First-principles data

DFT-r2SCAN run on Se [P3121], at 4.5 GPa (remark: doubtful: it includes the strain energy of another functional's geometry) finished: H − H(C2/m) = -122.9 meV atom⁻¹